According to r2SCAN+rVV10, ScTiSbO6 [P42nm] has a theoretical density of 5.09 g/cm³, an energy relative to competing phases of 12 meV per atom and an E<sub>coh</sub> per atom of 6.09 eV/atom. According to r2SCAN, Sc<sub>8</sub>O<sub>11</sub> [P2<sub>1</sub>2<sub>1</sub>2<sub>1</sub>] (treated as non-magnetic) has a theoretical density of 3.73 g/cm³ and an E<sub>coh</sub> per atom of 7.03 eV/atom. According to r2SCAN, O₆Pb₂ReTi [C2/m] has a theoretical density of 9.91 g/cm³, an energy relative to competing phases of 56 meV per atom and an E<sub>coh</sub> per atom of 5.45 eV/atom. At the r2SCAN+U level, MnRhZrO5 [R3m] shows a theoretical density of 5.26 g/cm³, an energy relative to competing phases of 245 meV per atom and a D(E<sub>F</sub>) of 0.39 per eV per atom. According to r2SCAN+rVV10, HgAlSiSb<sub>3</sub> [Pm] has a theoretical density of 6.17 g/cm³, an energy relative to competing phases of 47 meV per atom, an E<sub>coh</sub> per atom of 2.98 eV/atom and a D(E<sub>F</sub>) of 0.09 per eV per atom. At the r2SCAN level, FrWCl<sub>7</sub> [P1] shows a theoretical density of 3.56 g/cm³ and an energy relative to competing phases of 47 meV per atom. According to r2SCAN, YScS<sub>3</sub> [Pnma] has a theoretical density of 3.59 g/cm³, an energy relative to competing phases of 11 meV per atom and an E<sub>coh</sub> per atom of 5.70 eV/atom. Experiment gives YScS3 (orthorhombic, Pna21) a density of 3.63 g/cm³ (single crystal, X-ray density). According to r2SCAN, La<sub>2</sub>WO<sub>5</sub> [I4/m] has a theoretical density of 7.35 g/cm³, an energy relative to competing phases of 42 meV per atom and an E<sub>coh</sub> per atom of 6.94 eV/atom. At the r2SCAN+rVV10 level, TaBF<sub>8</sub> [C2/m] shows a theoretical density of 4.29 g/cm³, an energy relative to competing phases of 12 meV per atom and an E<sub>coh</sub> per atom of 5.46 eV/atom. At the PBEsol level, YMgCo2 [Pmma] shows a theoretical density of 5.48 g/cm³, an energy relative to competing phases of 32 meV per atom and a D(E<sub>F</sub>) of 1.02 per eV per atom. According to r2SCAN+U, FeTi(BO<sub>3</sub>)<sub>2</sub> [R-3] has a theoretical density of 3.93 g/cm³ and an energy relative to competing phases of -1 meV per atom. At the r2SCAN level, Zr6CoIn2 [P-62m] shows a theoretical density of 7.15 g/cm³, an energy relative to competing phases of 23 meV per atom, an E<sub>coh</sub> per atom of 5.15 eV/atom and a D(E<sub>F</sub>) of 0.84 per eV per atom. According to r2SCAN, GeRu2O6 [P42/mnm] has a theoretical density of 6.73 g/cm³, an energy relative to competing phases of 21 meV per atom and an E<sub>coh</sub> per atom of 5.10 eV/atom. At the r2SCAN level, WCuSi<sub>2</sub> [C2/m] shows a theoretical density of 9.65 g/cm³, an energy relative to competing phases of 187 meV per atom, an E<sub>coh</sub> per atom of 5.35 eV/atom and a D(E<sub>F</sub>) of 0.40 per eV per atom. According to r2SCAN+rVV10, HgAl2O4 [P21/c] has a theoretical density of 6.70 g/cm³ and an E<sub>coh</sub> per atom of 5.34 eV/atom. According to r2SCAN+rVV10, ScAs<sub>3</sub>S<sub>6</sub> [P-1] has a theoretical density of 3.43 g/cm³, an energy relative to competing phases of 51 meV per atom and an E<sub>coh</sub> per atom of 3.82 eV/atom. According to r2SCAN, Ba<sub>3</sub>ZrO<sub>5</sub> [Pnma] has a theoretical density of 5.63 g/cm³, an energy relative to competing phases of 119 meV per atom and an E<sub>coh</sub> per atom of 6.01 eV/atom. According to r2SCAN+U, NiGeO<sub>3</sub> [R-3] has a theoretical density of 6.18 g/cm³ and an energy relative to competing phases of 25 meV per atom. At the r2SCAN level, Ge<sub>2</sub>TaO<sub>6</sub> [C2/c] shows a theoretical density of 7.19 g/cm³, an energy relative to competing phases of 53 meV per atom and an E<sub>coh</sub> per atom of 5.85 eV/atom. According to r2SCAN, Y4MnN5 [P-1] has a theoretical density of 5.78 g/cm³, an energy relative to competing phases of 47 meV per atom and an E<sub>coh</sub> per atom of 6.00 eV/atom. According to r2SCAN, Sr2ZrReO6 [I4/m] has a theoretical density of 6.87 g/cm³, an energy relative to competing phases of 33 meV per atom and an E<sub>coh</sub> per atom of 6.34 eV/atom. At the r2SCAN+rVV10 level, AlC [P6<sub>3</sub>/mmc] shows a theoretical density of 2.83 g/cm³, an energy relative to competing phases of 68 meV per atom and an E<sub>coh</sub> per atom of 5.86 eV/atom. At the r2SCAN+rVV10 level, RhAs<sub>2</sub> [Pa-3] (treated as non-magnetic) shows a theoretical density of 8.03 g/cm³, an E<sub>coh</sub> per atom of 4.40 eV/atom and a D(E<sub>F</sub>) of 0.815 per eV per atom. Experimentally, RhAs2 (CoSb2 type, P21/c) has a density of 8.15 g/cm³ (X-ray density, X-ray diffraction). According to r2SCAN+rVV10, Rb2Li6Ca3B24F8 [P4/mmm] has a theoretical density of 2.77 g/cm³ and an E<sub>coh</sub> per atom of 5.45 eV/atom.